Simulation summary

Zn4Se3S (P-43m) by DFT (LDA) -> calculated Eg 1.42 eV
GeBiSbTeSe3, two-dimensional crystal by DFT (PBE) -> calculated Eg 0.93 eV
Sn2SSe3 (Pc) by HSE06@PBE -> calculated Eg 1.39 eV
hexagonal LuS (P63/mmc, #194), (10-10) slab, film thickness 12.5 Å by BLYP -> calculated Eg 0.00 eV
rhombohedral Mg2PBr (R3m, #160), (11-20) slab, film thickness 16.9 Å by DFT (PBE) -> calculated Eg 0.84 eV
β-Ge3N4 (P63/m, #176), (0001) slab, film thickness 6.2 Å by PBE+D3(BJ) -> calculated Eg 1.04 eV
rhombohedral VAlO3 (R-3, #148), (0001) slab, film thickness 13.6 Å by DFT (PBEsol) -> calculated Eg 0.00 eV
rhombohedral InGaO3 (R3c, #161) by GW (G0W0 from PBE) -> calculated Eg 3.12 eV; vs expt.: InGaO3 (β-Ga2O3 type, C2/m): band gap 3.3 eV (approximate)